Computed values

[DFT (r2SCAN)] monoclinic Ga₃WN₅ (Pc), spin polarisation off: calculated band gap = 0.6 eV
[DFT (r2SCAN)] monoclinic CaMnGeO₅ (C2/c): volume = 11 Å³/atom
[r2SCAN+rVV10] rhombohedral HfFe₃Ag₂As₄ (R-3m): volume = 17 Å³/atom
[r2SCAN+U+rVV10] monoclinic MoF₄ (P2₁/c): bulk modulus = 33 GPa